DFT results

With vdW-DF, we obtain for Mo1 O6 W1 (space group Pm) a calculated min. direct gap of 2.354 eV.
Calculations on the (010) surface of InGa3As3Sb (space group Cm) (4.2 Å film) with WC yield a calculated min. direct gap of 1.635 eV.
Calculations on the (001) surface of Na4SnS4 (space group P-421c) (14.0 Å film) with HSE06@PBE yield a calculated min. direct gap of 3.001 eV.
With r²SCAN, we obtain for B1 In1 P1 Sb1 (space group P3m1) a calculated min. direct gap of 0.727 eV.
Calculations on the (111) surface of Cu2O (space group Pn-3m) (12.5 Å film) with HSE03 yield a calculated min. direct gap of 1.506 eV. As measured, bulk Cu2O (Pn-3m) has a band gap of 2.1 eV (direct).
Calculations on a (11-20)-oriented Ba1 Br1 Cu1 O2 Sr1 surface (space group R3m) (film thickness 8.2 Å) with HSE06 yield a calculated min. direct gap of 2.890 eV.
Calculations on an ultrathin sheet of S1 Te3 W2 (space group Cm) (2 ML) with HSE06@PBE yield a calculated min. direct gap of 1.421 eV.
Calculations on a (100)-oriented As1 Ga1 In1 P1 surface (space group Pmn2_1) (film thickness 6.2 Å) with HSE06@PBE yield a calculated min. direct gap of 1.149 eV.
With HSE06@PBE, we obtain for O4 S1 Zn1 (space group I-4) a calculated min. direct gap of 6.841 eV.
With vdW-DF-cx, we obtain for the (11-20) surface of wurtzite InN (space group P63mc) (5.3 Å film) a calculated min. direct gap of 0.435 eV. Measurements on bulk InN (P63mc) find a band gap of 0.7 eV (300 K, direct).
With PBE, we obtain for the (110) surface of rock-salt CaO (space group Fm-3m) (10.2 Å film) a calculated min. direct gap of 2.220 eV. When bulk CaO (NaCl type, Fm-3m) is measured, the smallest direct gap is 6.88 eV (single crystal, 2 K, direct gap at X point).
With PBE, we obtain for a (110) slab of H2 K1 Na1 (approx. thickness: 10 Å, orientation: {100} (parent cubic basis)) a calculated min. direct gap of 3.027 eV.